Computed values

| Crystal | Symmetry | Theory | m_h* (harmonic average over directions) [mₑ] |
|---|---|---|---|
| PBr2 | P-1, No. 2 | GLLB-SC | 1.571 |